Computed values

Ge₃N₄ in P6₃/m (β-Si₃N₄ prototype, stretched along [21̄1̄0] with all other strains free to relax) was studied in r²SCAN, where its [0001] lateral strain at a longitudinal tensile strain of 1% equals -0.1 %, its [0001] lateral strain at a longitudinal tensile strain of 2.5% equals -0.3 %, its [0001] lateral strain at a longitudinal tensile strain of 5% equals -0.5 %, its [0001] lateral strain at a longitudinal tensile strain of 7.5% equals -0.7 %, its [0001] lateral strain at a longitudinal tensile strain of 10% equals -0.9 % and its [0001] lateral strain at a longitudinal tensile strain of 12.5% equals -1.0 %. Within PBEsol on r2SCAN geometries, a W atom occupying a Si lattice site (W(Si)) in Ni₃Si in Pm3̄m (Δμ_i ≤ 0 and vacancy E_f ≥ 0 as the only bounds on the rich limits, no limits from other compounds) (remark: not checked against measurements) is found to have a dissolution energy of W from bulk W (Ni-rich) of -0.32 eV and a dissolution energy of W from bulk W (Si-rich) of 1.80 eV.